First-principles data

Formula  System  Method  Remark  Result
tetragonal Al:HfO₂ (space group P42/nmc) with 12.5% Al on the cation sublattice, 3.12% compensating vacancies on the O sublattice and sequential dopant filling of adjacent cation layers perpendicular to the polar phase's c axis  relaxed lattice, Hf₂₈Al₄O₆₂ simulation cell  r2SCAN+rVV10  the tetragonal cell is distorted, and is tetragonal only on average  cell volume per cation 32.83 Å³
Al-doped polar orthorhombic Hf₀.₅Zr₀.₅O₂ (Pca2₁) with Al on 6.25% of cation sites and charge-compensating vacancies on 1.56% of O sites  (001) film, biaxial strain ε = -1%, one quasi-random cation arrangement in a Hf₁₅Zr₁₅Al₂O₆₃ cell  r2SCAN+rVV10  -  cell volume per cation 32.74 Å³; mean polar off-site displacement of the anion sublattice from fluorite 0.247 Å; (σ_xx + σ_yy)/2 with z along the plane normal, tensile positive -4.4 GPa
polar orthorhombic (Pca21) ZrO2 with Ce on 3.12% of the cation sites  stress-free, one quasi-random Zr31CeO64 cell, uniform polarization reversal with the polar and spacer layers swapping roles  r2SCAN+rVV10  -  volume per cation at the transition state 34.20 Å³; calculated bandgap (at the transition state) 2.62 eV
Ca-doped polar orthorhombic HfO₂ (Pca2₁) with Ca on 3.12% of cation sites and charge-compensating vacancies on 1.56% of O sites  on a (111) polar-phase template at -1% epitaxial strain, in its own energetically favored orientation, one Hf₃₁CaO₆₃ quasirandom configuration  r2SCAN+rVV10  -  cell volume per cation 32.91 Å³; (σ_xx + σ_yy)/2 with z along the plane normal, tensile positive -3.9 GPa
layered hexagonal (held flat) GaN with Y on 16.7% of the cation sites  clamped to the wurtzite phase's (0001) plane at +1% biaxial strain, one quasi-random Ga40Y8N48 cell  r2SCAN+rVV10  -  cell volume per cation 23.89 Å³; lattice parameter ratio c/a 1.511; (σ_xx + σ_yy)/2 with z along the plane normal, tensile positive -11.2 GPa
HfO₂ doped with 12.5% Mo (cation-site basis) in the polar orthorhombic Pca2_1 phase, with 6.25% cation vacancies (cation-site basis) as charge compensation  σ = 0, Hf₂₆Mo₄O₆₄ SQS (one configuration), lowest path found for P reversal of 32 f.u., no constraint on the path  r2SCAN+rVV10  the saddle is unconfirmed  volume per cation at the transition state 34.48 Å³; calculated bandgap (at the transition state) 2.64 eV
wurtzite GaN with Sc on 33.3% of the cation sites  (0001) film at +2% biaxial strain, one quasi-random Ga32Sc16N48 cell, uniform polarization reversal through the layered hexagonal structure  r2SCAN+rVV10  -  volume per cation at the transition state 22.99 Å³; (c/a)_TS 1.393; calculated bandgap (at the transition state) 2.28 eV
polar orthorhombic (Pca21) Hf₀.₅Zr₀.₅O₂ with Ge on 6.25% of the cation sites  uniform switching through the tetragonal structure, (001) film, ε_biax = +2%, one quasirandom Hf₁₅Zr₁₅Ge₂O₆₄ cell  r2SCAN+rVV10  the tetragonal structure is distorted  volume per cation at the transition state 34.51 Å³; calculated bandgap (at the transition state) 4.41 eV
polar orthorhombic (Pca21) HfO₂ with Ce on 6.25% of the cation sites  (111) film, +3% biaxial strain, Hf₃₀Ce₂O₆₄ SQS cell, homogeneous polarization switching via Pbcm with O crossing the cation planes  r2SCAN+rVV10  -  volume per cation at the transition state 34.15 Å³; calculated bandgap (at the transition state) 2.16 eV
GaN in the NaCl (B1) structure containing 8.33% calcium and 8.33% titanium on the metal sites  0 GPa, Ga₄₀Ca₄Ti₄N₄₈ quasirandom supercell, single configuration  r2SCAN+rVV10  -  cell volume per cation 19.57 Å³
polar orthorhombic (Pca21) ZrO2 with Sc on 6.25% of the cation sites and compensating vacancies on 1.56% of the O sites  (001) film at -2% biaxial strain, one quasi-random Zr30Sc2O63 cell, lowest unconstrained path found for polarization reversal in 32 formula units  r2SCAN+rVV10  -  volume per cation at the transition state 33.08 Å³; calculated bandgap (at the transition state) 3.90 eV
Mn-doped polar orthorhombic ZrO₂ (Pca2₁) with Mn on 6.25% of cation sites and charge-compensating vacancies on 3.12% of O sites  no applied stress, one quasirandom Zr₃₀Mn₂O₆₂ supercell, single-domain homogeneous reversal, Pbcm-mediated, O crossing from one side of the cation planes to the other  r2SCAN+rVV10  -  volume per cation at the transition state 33.29 Å³; calculated bandgap (at the transition state) 2.11 eV
AlN (wurtzite), B content 4.17% of cation sites  Al₄₆B₂N₄₈ SQS (one configuration), (0001) film strained biaxially by 0%, homogeneous +P to -P or reverse switching through the layered hexagonal structure  r2SCAN+rVV10  -  volume per cation at the transition state 18.45 Å³; (c/a)_TS 1.455; calculated bandgap (at the transition state) 4.12 eV
polar orthorhombic (Pca21) Hf0.5Zr0.5O2 with Sm on 18.8% of the cation sites and compensating vacancies on 4.69% of the O sites  stress-free, one quasi-random Hf13Zr13Sm6O61 cell  r2SCAN+rVV10  the polar phase is strongly distorted; a more distorted form of the stress-free polar phase is lower  cell volume per cation 35.02 Å³; mean polar off-site displacement of the anion sublattice from fluorite 0.187 Å
wurtzite AlN with Ca on 18.8% of the cation sites and compensating vacancies on 6.25% of the N sites  0 GPa, Al₃₉Ca₉N₄₅ quasirandom supercell, single configuration  r2SCAN+rVV10  -  cell volume per cation 22.60 Å³; lattice parameter ratio c/a 1.542; mean internal coordinate u 0.4086
Pca2₁ ZrO₂  (001)-oriented film under -2% epitaxial (biaxial) strain, coherent switching by the shift-across (SA) path through Pbcm  r2SCAN+rVV10  -  volume per cation at the transition state 32.55 Å³; calculated bandgap (at the transition state) 4.37 eV
antipolar orthorhombic (Pbca) ZrO2 with Gd on 12.5% of the cation sites, Ce on 6.25% of the cation sites and compensating vacancies on 3.12% of the O sites  stress-free, one quasi-random Zr26Gd4Ce2O62 cell  r2SCAN+rVV10  the antipolar phase is strongly distorted  cell volume per cation 34.93 Å³
Sc-doped polar orthorhombic Hf₀.₅Zr₀.₅O₂ (Pca2₁) with Sc on 6.25% of cation sites and charge-compensating vacancies on 1.56% of O sites  (001) film, biaxial strain ε = +1%, one quasi-random cation arrangement in a Hf₁₅Zr₁₅Sc₂O₆₃ cell  r2SCAN+rVV10  -  cell volume per cation 33.97 Å³; mean polar off-site displacement of the anion sublattice from fluorite 0.263 Å; (σ_xx + σ_yy)/2 with z along the plane normal, tensile positive 4.4 GPa
Sr-doped polar orthorhombic ZrO₂ (Pca2₁) with Sr on 3.12% of cation sites and charge-compensating vacancies on 1.56% of O sites  (001) film, -2% biaxial strain, Zr₃₁SrO₆₃ SQS cell, homogeneous polarization switching via Pbcm with O crossing the cation planes  r2SCAN+rVV10  -  volume per cation at the transition state 32.99 Å³; calculated bandgap (at the transition state) 3.72 eV
antipolar orthorhombic (Pbca) HfO2 with Gd on 6.25% of the cation sites and Ta on 6.25% of the cation sites  stress-free, one quasi-random Hf28Gd2Ta2O64 cell  r2SCAN+rVV10  -  cell volume per cation 33.17 Å³
tetragonal (P42/nmc) ZrO2 with Ti on 6.25% of the cation sites  clamped to the polar phase's (111) plane at -3% biaxial strain, in its own lowest orientation, one quasi-random Zr30Ti2O64 cell  r2SCAN+rVV10  the tetragonal cell is distorted, and is tetragonal only on average  cell volume per cation 34.04 Å³; (σ_xx + σ_yy)/2 with z along the plane normal, tensile positive -0.7 GPa
Pca2₁ HfO₂  film orientation (111), biaxial strain 0%, switching mode uniform, path via tetragonal  r2SCAN+rVV10  -  volume per cation at the transition state 33.11 Å³; calculated bandgap (at the transition state) 5.26 eV
tetragonal (P42/nmc) phase of Hf₀.₅Zr₀.₅O₂ doped with Sc on 12.5% of cation sites, with 3.12% of the O sites vacant for charge compensation  on a (111) polar-phase template at +2% epitaxial strain, in its own energetically favored orientation, one Hf₁₄Zr₁₄Sc₄O₆₂ quasirandom configuration  r2SCAN+rVV10  the tetragonal cell is distorted, and is tetragonal only on average  cell volume per cation 33.65 Å³; (σ_xx + σ_yy)/2 with z along the plane normal, tensile positive 2.8 GPa
tetragonal (P42/nmc) HfO2 with Y on 6.25% of the cation sites and F on 3.12% of the anion sites  stress-free, one quasi-random Hf30Y2O62F2 cell  r2SCAN+rVV10  the tetragonal cell is distorted, and is tetragonal only on average; the atoms moved further after the cell was relaxed, which leaves some stress  cell volume per cation 33.41 Å³
Ca-doped polar orthorhombic Hf₀.₅Zr₀.₅O₂ (Pca2₁) with Ca on 3.12% of cation sites and charge-compensating vacancies on 1.56% of O sites  (001) film, biaxial strain ε = -3%, one quasi-random cation arrangement in a Zr₁₆Hf₁₅CaO₆₃ cell  r2SCAN+rVV10  -  cell volume per cation 32.36 Å³; mean polar off-site displacement of the anion sublattice from fluorite 0.295 Å; (σ_xx + σ_yy)/2 with z along the plane normal, tensile positive -15.0 GPa
charge-compensated Gd/Si co-doped polar orthorhombic Hf₀.₅Zr₀.₅O₂ (Pca2_1) with Gd on 12.5% and Si on 6.25% of cation sites and vacancies on 3.12% of O sites  σ = 0, Hf₁₃Zr₁₃Gd₄Si₂O₆₂ SQS (one configuration), lowest path found for P reversal of 32 f.u., no constraint on the path  r2SCAN+rVV10  a more distorted form of the stress-free polar phase is lower; 4f levels left out  volume per cation at the transition state 34.29 Å³; calculated bandgap (at the transition state) 3.97 eV
wurtzite-type GaN with lithium substituted on 12.5% and phosphorus on 12.5% of the cation sites  0 GPa, Ga₃₆Li₆P₆N₄₈ quasirandom supercell, single configuration  r2SCAN+rVV10  -  cell volume per cation 22.14 Å³; lattice parameter ratio c/a 1.635; mean internal coordinate u 0.3832
wurtzite AlN with La on 8.33% of the cation sites  (0001) film at +1% biaxial strain, one quasi-random Al44La4N48 cell, lowest unconstrained path found for polarization reversal in 48 formula units  r2SCAN+rVV10  -  volume per cation at the transition state 22.98 Å³; (c/a)_TS 1.602; calculated bandgap (at the transition state) 3.00 eV
Sr-doped polar orthorhombic HfO₂ (Pca2₁) with Sr on 3.12% of cation sites and charge-compensating vacancies on 1.56% of O sites  (001) film, -2% biaxial strain, one Hf₃₁SrO₆₃ SQS, lowest-barrier unconstrained switching path found, 32 f.u.  r2SCAN+rVV10  -  volume per cation at the transition state 32.54 Å³; calculated bandgap (at the transition state) 4.32 eV
tetragonal (P42/nmc) phase of ZrO₂ doped with La on 12.5% of cation sites, with 3.12% of the O sites vacant for charge compensation  on a (111) polar-phase template at -2% epitaxial strain, in its own energetically favored orientation, one Zr₂₈La₄O₆₂ quasirandom configuration  r2SCAN+rVV10  the tetragonal cell is distorted, and is tetragonal only on average  cell volume per cation 34.58 Å³; (σ_xx + σ_yy)/2 with z along the plane normal, tensile positive -2.6 GPa
Pca2₁ Hf₀.₅Zr₀.₅O₂  (011) film, biaxial strain ε = -2%, one quasi-random cation arrangement in a Hf₁₆Zr₁₆O₆₄ cell  r2SCAN+rVV10  -  cell volume per cation 32.79 Å³; mean polar off-site displacement of the anion sublattice from fluorite 0.298 Å; (σ_xx + σ_yy)/2 with z along the plane normal, tensile positive -7.9 GPa
polar o-HfO₂ co-doped on the cation sublattice with In (6.25%) and Nb (6.25%)  σ = 0, Hf₂₈In₂Nb₂O₆₄ SQS (one configuration), lowest path found for P reversal of 32 f.u., no constraint on the path  r2SCAN+rVV10  -  volume per cation at the transition state 32.86 Å³; calculated bandgap (at the transition state) 3.47 eV